compound, symmetry, system, method, "nearest-neighbour distance d_NN of Sr (neighbour: P), charge +1 [Å]", displacement of Sr from the lattice site in charge state +1 [Å], "nearest-neighbour distance d_NN of Sr (neighbour: P), charge 0 [Å]", displacement of Sr from the lattice site in charge state 0 [Å], "nearest-neighbour distance d_NN of Sr (neighbour: P), charge -1 [Å]", displacement of Sr from the lattice site in charge state -1 [Å]
GaAl3P4, P-43m, "Sr substituting for Ga, alloy with ordered site occupancies", HSE, 2.82, 0.48, 2.80, 0.37, 2.77, 0.08